DFT results

We ran r2SCAN+rVV10 on N-terminated Ta2N (0001) (ε-Fe2N type) with a Re (0001) overlayer and found that its interfacial work of separation is 3.30 J/m2, its W_adh (upper limit 2 × metal surface energy) is 3.30 J/m2, its wetting angle is 88.4 deg and its metal–substrate distance is 1.44 Å.